DFT results

crystal; symmetry; functional; shear modulus [GPa]; Young's modulus [GPa]
Ba2IrO4 (barium iridium oxide); I4/mmm; r²SCAN; 55; 143
Ca2CoSi (calcium cobalt silicide); P4/nmm; r²SCAN; 26; 62
TiTa3Re4; R-3m; r²SCAN; 136; 352
Bi6RuO12; P-1; r²SCAN; 25; 69
SrSc4InON2; Cmcm; r²SCAN; 49; 121
ScTi3Sn7SbO16; C2/m; PBEsol; 22; 59
pyrite-type RhTe2; -; r²SCAN+rVV10; 58; 147
SnB3O6; P21/c; r²SCAN; 15; 37
Zr5Ni2Pt3In3Sb2; C2; r²SCAN; 52; 138
NpB2 (neptunium boride); P6/mmm; r²SCAN; 167; 372
Ru15Os16IrSi32; Im-3m; r²SCAN; 142; 369
Li4Zn3S5 (lithium zinc sulfide); I-4m2; r²SCAN; 35; 89